First-principles data

Bi2AlS4I in C2/m
functional: r²SCAN shifted to the HSE06 gap with spin–orbit coupling
calculated onset above band gap: 0.07 eV
onset of direct absorption at 10 per μm: 2.39 eV
direct absorption at 589 nm: 6.1 per μm
efficiency of an ideal solar cell 0.5 μm thick by direct absorption: 28.3 %

RhSbS in Pmn21
functional: r²SCAN shifted to the HSE06 gap
calculated onset above band gap: 0.98 eV
onset of direct absorption at 10 per μm: 1.98 eV
direct absorption at 589 nm: 16 per μm
efficiency of an ideal solar cell 0.5 μm thick by direct absorption: 7.1 %

ScHSe in P-6m2
functional: r²SCAN shifted to the HSE06 gap
calculated onset above band gap: 0.01 eV
onset of direct absorption at 10 per μm: 2.61 eV
direct absorption at 589 nm: 7.3 per μm
efficiency of an ideal solar cell 0.5 μm thick by direct absorption: 31.6 %

LiPbP in R-3m, rhombohedral
functional: r²SCAN+rVV10 shifted to the HSE06 gap
calculated onset above band gap: 0.56 eV
onset of direct absorption at 10 per μm: 1.69 eV
direct absorption at 589 nm: 14 per μm
efficiency of an ideal solar cell 0.5 μm thick by direct absorption: 7.9 %